rhodium monosilicide (RhSi) (space group Pnma, no. 62), Ti-on-Si substitution (TiSi), rich limits set by the pure elements or spontaneous vacancies, ignoring other compounds
functional: r²SCAN
remark: not checked against measurements
defect formation energy of dissolved Ti, Rh-rich chemical potentials, bulk Ti reference: -0.71 eV
defect formation energy of dissolved Ti, Si-rich chemical potentials, bulk Ti reference: 0.99 eV

fluorine-passivated Si(100)-2×1 surface with a single F on every dimer atom, N atom (bonded to 2 C and Zr; one of 3 alike) of intact adsorbed Zr(NMe2)4, coverage 0.85 per nm²
functional: PBEsol ΔSCF on r2SCAN+rVV10 geometries
remark: its lab check passed, but had no case like this; at best metastable, as a reacted form is lower
N 1s BE (vs. E_vac of the adsorbate-free surface, one-point calibration to experiment): 403.79 eV

interstitial H in amorphous In-Ge oxide (In:Ge = 5:1), 155-atom sample no. 6
functional: HISS + transition-state theory with r2SCAN prefactors
remark: a learned potential made the glass; the activation energy is too high, to judge by measurements on In-Ga-Zn oxides
defect diffusivity at 100 °C in charge state +1, as log10(D in cm²/s): -17.4
defect diffusivity at 200 °C in charge state +1, as log10(D in cm²/s): -13.8
defect diffusivity at 300 °C in charge state +1, as log10(D in cm²/s): -11.4
defect diffusivity at 400 °C in charge state +1, as log10(D in cm²/s): -9.8

electron-attachment-induced fragmentation of vapor-phase MoO2Cl2(AsH3) into MoOCl2(AsH3)⁻ and neutral O
functional: CCSD(T)//ωB97X-D3(BJ)
remark: not checked against measurements; some of this molecule's thresholds have a large triples correction
thermochemical reaction threshold ΔE(0 K): 3.89 eV

surface reaction CH3C(CH2)N(ad) → CH3CN(ad) + CH2(ad) on Si-terminated CoSi2(111) after deposition of 16.1 Si atoms/nm², 1.12 nm² cell
functional: rev-vdW-DF2
d(C–C) at the saddle point for the bond being cleaved: 2.50 Å
rigid-slab imaginary frequency at the first-order saddle point, given as a positive number: 231 cm⁻¹
Q_ads^TS (Bader, net): -2.08 e
zero-point energy correction to the forward activation energy: -0.12 eV

Gd-doped polar orthorhombic HfO2 (Pca2₁) with Gd on 12.5% of cation sites and charge-compensating vacancies on 3.12% of O sites, (111) film at -2% biaxial strain, one quasi-random Hf28Gd4O62 cell, uniform polarization reversal with oxygen crossing the cation planes, through Pbcm
functional: HSE06 on r2SCAN+rVV10 geometries
remark: not checked against measurements
barrier height for polarization switching: 202.8 meV per formula unit

a-InGaZnO (In:Ga:Zn = 1:3:6), O atom (bonded to 4 Zn; 3.08 Å from the defect) at interstitial H (charge -1; as a hydroxyl; nearest metals Zn at 2.4 Å, Ga at 2.4 Å, Zn at 2.5 Å, Zn at 2.6 Å and Ga at 2.6 Å)
functional: r²SCAN
remark: not checked against measurements; a learned potential made the glass; metals trap two of the electrons, and in HSE06 such forms are almost never as stable as charge +1; includes a lasting rearrangement of the glass; without the cell's charged background, about 0.2 eV higher per unit of positive charge; with the core hole its sign may differ
initial-state O 1s core-level binding energy shift relative to the O average in the defect-free film: -0.36 eV
O 1s binding energy shift in the initial-state approximation, relative to the same atom without the defect: -0.19 eV

amorphous Ga-Zn oxide (Ga:Zn = 5:1), Ga atom (bonded to 4 O and 1 H; to 4 O without the defect; 1.81 Å from the defect) at interstitial H (charge -1; as H on metal; nearest metals Ga at 1.7 Å, Ga at 1.8 Å, Ga at 2.8 Å, Ga at 3.0 Å and Ga at 3.6 Å)
functional: HSE06 on r2SCAN geometries
remark: such values missed their lab check; a learned potential made the glass; usually not the lowest form at this charge; includes a lasting rearrangement of the glass; the sign means little, as η is near 1
quadrupole interaction constant C_Q of the ⁷¹Ga nucleus: 15.6 MHz

an O vacancy near the interface of Al2O3 on In0.5Ga0.5As(110), 0.3 Å into the amorphous Al2O3 from interface 1, the upper (110) face of In0.5Ga0.5As against Al2O3, at a site bonded to 2 Al + 1 Ga
functional: HSE06
remark: one site in one model; one charge is only metastable; includes a wider rearrangement of the stack; the carrier is trapped on other atoms nearby; not converged with the cell's size; this method missed its lab check
vertical trap level above EV of In0.5Ga0.5As, charge state +1 → 0: 0.52 eV
E(q = 0, geometry of q = +1) − E(q = 0, relaxed geometry): 0.59 eV
1D configuration coordinate offset ΔQ, charge states +1/0: 6.3 amu^½ Å

amorphous indium gallium oxide with an atomic In:Ga ratio of 1:5, Ga atom (bonded to 5 O; to 4 O without the defect; 3.27 Å from the defect) at interstitial H (charge -1; as a hydroxyl; nearest metals Ga at 2.6 Å, In at 2.7 Å, Ga at 2.8 Å, Ga at 2.9 Å and Ga at 3.2 Å)
functional: r²SCAN
remark: not checked against measurements; a learned potential made the glass; metals trap two of the electrons, and in HSE06 such forms are almost never as stable as charge +1; includes a lasting rearrangement of the glass; without the cell's charged background, about 0.2 eV higher per unit of positive charge; with the core hole its sign may differ
initial-state Ga 1s core-level binding energy shift relative to the Ga average in the defect-free film: -0.02 eV
Ga 1s binding energy shift in the initial-state approximation, relative to the same atom without the defect: -0.20 eV

a-InGaZnO (In:Ga:Zn = 2:1:1), O atom (bonded to 1 In, 1 Ga and 2 Zn at 1.83 to 2.26 Å), defect-free, quenched sample 8
functional: r2SCAN with semicore states
remark: such values missed their lab check; a learned potential made the glass
¹⁷O C_Q: 3.43 MHz

Ti2CN (space group I41/amd), interstitial Cl, most stable site, Cl taken from Cl2 gas
functional: PBEsol on rescaled r2SCAN geometries
remark: not checked against measurements; the lowest interstitial has a host atom off its site, which may take a high barrier to reach; in the undisturbed crystal it would dissolve less, bind to vacancies much more strongly and perhaps move faster; the small cell strains the interstitial, raising its energy
E_sol (no ZPE): 5.99 eV
solution energy including r2SCAN zero-point energy: 6.04 eV

an O vacancy with added 2 H near the interface of amorphous Al2O3 on amorphous SiO2, 1.7 Å into the amorphous SiO2 from interface 1
functional: r²SCAN
remark: one site in one model; the passivant doesn't stay bonded at the defect; includes a wider rearrangement of the stack; an unsure charge correction; not checked against measurements
energy required to remove 2 H as free atoms, with EF at the VBM of amorphous Al2O3: 7.41 eV

ruthenia (RuO2) (space group P42/mnm, no. 136), He_i migration, in the fastest direction, along [001]
functional: PBEsol + harmonic transition-state theory on rescaled r2SCAN geometries and vibrations
remark: not checked against measurements; run without spin, though r2SCAN would give the crystal moments; rough, as the barrier is comparable to kT
log10 of the diffusion coefficient in m²/s at 100 °C: -7.8
log10 of the diffusion coefficient in m²/s at 400 °C: -7.4
log10 of the diffusion coefficient in m²/s at 800 °C: -7.2
diffusion activation energy Q (from the slope of the Arrhenius plot at 400 °C): 0.07 eV
log10 D0 (D0 in m²/s, T = 400 °C): -6.8

pristine C54 TiSi2(001), Cl atom (in Cl2MoO; bonded to Mo, and to Ti of the surface; Cl-Mo 2.41 Å, Cl-surface Ti 2.46 Å) of reacted MoOCl4 (split into Cl2Mo (on Si and Ti), O (on Si and Ti) and 2 × Cl (on Ti)), coverage 0.64 per nm²
functional: PBEsol ΔSCF on r2SCAN+rVV10 geometries
remark: its lab check passed, but had no case like this; the thin slab distorts; the surface is metastable, as it has a lower form; other products may be lower
Cl 2p3/2 core-level binding energy (CLBE, Fermi-level reference, aligned to one measured peak): 199.03 eV

dipalladium silicide (Pd2Si) (space group P-62m, no. 189), vacancy-mediated Cr diffusion, on Pd's site, paired with a vacancy of Pd
functional: r²SCAN
Bader atomic charge of chromium in the transition-state configuration: 0.92 e
magnetic moment of Cr at the transition state: 3.63 μ_B
relaxation volume at the saddle point: 5.1 Å3
nearest chromium-silicon distance at the transition state: 2.63 Å
nearest chromium-palladium distance at the transition state: 2.79 Å

alpha-cristobalite SiO2 (101) surface carrying 4.9 × 10¹⁴ single silanols/cm², band of the Si-O stretch of OH bonded to Si (mixed with the motion of the slab's own bonds; the higher in wavenumber of 2 such; one mode per cell) at the reacting site before the step O-HfI3* + H2O → O-HfI2(OH)* + HI (earlier: HfI4 binds at O-H and loses I as HI), 1.6 nm² cell
functional: r2SCAN+rVV10
remark: not checked against measurements
surface-normal component of the infrared intensity per cell: 1.1 km/mol

amorphous indium gallium oxide with an atomic In:Ga ratio of 2:1, O atom (bonded to 3 In and 1 Ga; 3.98 Å from the defect) at interstitial H (charge -1; as a hydroxyl; nearest metals Ga at 2.4 Å, In at 2.6 Å, Ga at 2.8 Å, In at 3.0 Å and In at 3.1 Å)
functional: r²SCAN
remark: not checked against measurements; a learned potential made the glass; metals trap two of the electrons, and in HSE06 such forms are almost never as stable as charge +1; without the cell's charged background, about 0.2 eV higher per unit of positive charge; with the core hole its sign may differ
initial-state O 1s core-level binding energy shift relative to the O average in the defect-free film: -0.04 eV
O 1s binding energy shift in the initial-state approximation, relative to the same atom without the defect: -0.27 eV

initially clean W(110) carrying 14.2 O per square nanometre, one impact of a neutral 25 eV Ar atom, incident along the normal, aimed at a point 0.1 Å from the highest W atom, on a line that passes 1.59 Å from O 1.2 Å above the top and 1.61 Å from O 1.2 Å above the top, slab at 0 K
functional: r2SCAN molecular dynamics
remark: not checked against measurements; one trajectory, not a mean
substrate broken-bond count (final state): 0.00

shorted metal-ferroelectric-metal structure of Pca2_1 Hf0.5Zr0.5O2(001) with Mo(110) as top and bottom electrodes, 8 cation planes thick, ordered alloy, bcc Mo strained to fit the film, abrupt single-domain model, polarization counted from cubic fluorite, polarized from bottom to top, with one added O atom between cation planes 4 and 5 from the bottom, one per 79 Å², neutral cell
functional: LDA on r2SCAN+rVV10 geometries
remark: not checked against measurements
defect formation energy of the additional O, from O2 at 0 K, without corrections: 0.89 eV

α-quartz germanium(IV) oxide, defect pair of H in an interstitial position and an O monovacancy (H_i–V_O), charge +1, C1 symmetry, local vibrational mode: the 4th highest of 4, mostly of atoms other than the defect's H, in a phonon gap
functional: r²SCAN
remark: its lab check passed, but had no case like this
harmonic frequency shift on replacing the defect's hydrogen with deuterium: -8.4 cm⁻¹
H/D wavenumber ratio in the harmonic approximation on deuteration of the defect: 1.021
¹⁶O → ¹⁸O isotope shift of the harmonic frequency for an O atom 1.00 Å from the defect H atom: -14.5 cm⁻¹

amorphous gallium zinc oxide with an atomic Ga:Zn ratio of 1:5, Ga atom (bonded to 4 O; 3.09 Å from the defect) at interstitial H (charge -1; as H on metal; nearest metals Zn at 1.6 Å, Ga at 1.7 Å, Ga at 3.1 Å, Zn at 3.2 Å and Zn at 3.4 Å)
functional: LAK on r2SCAN geometries
remark: such values missed their lab check; a learned potential made the glass; usually not the lowest form at this charge
quadrupole interaction constant C_Q of the ⁷¹Ga nucleus: 24.1 MHz

polar orthorhombic (Pca21) HfO2 with Gd on 6.25% of the cation sites and compensating vacancies on 1.56% of the O sites, (111) film at +3% biaxial strain, one quasi-random Hf30Gd2O63 cell, uniform polarization reversal with oxygen crossing the cation planes, through Pbcm
functional: HSE06 on r2SCAN+rVV10 geometries
remark: 4f levels left out
calculated bandgap energy (at the transition state): 4.98 eV

HfAl3 (space group I4/mmm, no. 139), unsupported 0.81-nm-thick nanosheet with (101) faces, made, D022 structure, 9 atomic layers, both faces Al-terminated and cut 0.90 Å above the next Al layer
functional: r²SCAN
remark: partly reconstructed from the ideal cut
geometry-optimised interlayer separation (layers 1 and 2 from the top): 0.789 Å
geometry-optimised interlayer separation (layers 2 and 3 from the top): 0.759 Å
geometry-optimised interlayer separation (layers 3 and 4 from the top): 1.043 Å